Simulation summary

formula; case; method; remark; result
F dopant at the O site of amorphous In-Ga-O with cation ratio In:Ga = 2:1; threefold O site in the pristine host with Ga at 1.84 Å and In at 2.11 and 2.20 Å, EF = EC, ½F2 and ½O2 as references; DD-PBE0; "a learned potential made the glass; not checked against measurements; one site in one model"; "E_f (q = +1) -0.62 eV; E_f (q = -1) 0.66 eV"
N dopant at the O site of amorphous In-Zn-O with cation ratio In:Zn = 5:1; in place of an O atom that had three In neighbors at 2.09, 2.10 and 2.16 Å, Fermi level at the bottom of the conduction band, with 1/2 N2 and 1/2 O2 as references; hybrid DFT (HSE06); "a learned potential made the glass; not checked against measurements, and a related check on crystals missed; a single hole may be bound too weakly; one site in one model; may include the glass's own relaxation"; E_f (q = 0) 5.02 eV
SiHN(C(CH3)(NCH3))(CH3)(ads) on Ru(0001); -; rev-vdW-DF2; this method missed its lab check; formation energy w.r.t. CH4(g) + NH3(g) + SiH4(g) + H2(g) 1.01 eV
MoO(NH)(OH) on Mo/N-terminated β-Mo2N(001); -; r²SCAN+rVV10//rev-vdW-DF2; the same calculation in rev-vdW-DF2 missed its lab check; ΔEf [Mo(s), NH3(g), H2O(g), H2(g) reference] -2.47 eV